Simulation summary

crystal	space group	case	functional	result
SrGa2Se2S2	Cccm	at T = 300 K	r2SCAN+rVV10	cubic anharmonic force as a percentage of the harmonic force at classical thermal displacements 18; percentage contribution of four-phonon processes to the scattering of heat-carrying phonons 7; tunnelling contribution as a percentage of thermal conductivity 4
PdGeTeO6	P-31c	-	HSE06	electronic contribution to the dielectric constant 4.47; refractive index (RI) 2.11; refractive index anisotropy (Δn) 0.060; sub-bandgap reflectance 0.128; high-frequency polarizability α∞ 13.2 Å³ per formula unit